First-principles data

HSE06 hybrid DFT gives a (100)-oriented slab of Pt2CoRh6 (around 11 Å in thickness, indices relative to the ordered structure's axes, outermost Rh exchanged for Ir) (remark: doubtful: the cells may be in different spin or electronic states, so their differences needn't come from the stated change) a net magnetization of 1.14 μB per atom.
MS-B86bl gives a neutral In antisite on the Al site (InAl) (site 1 of 4) in triclinic Al4In2N3P3 (#1) (calculated in a cell of 24 atoms) a density of states within about 0.4 eV of the Fermi energy of 0.097 states/eV per atom.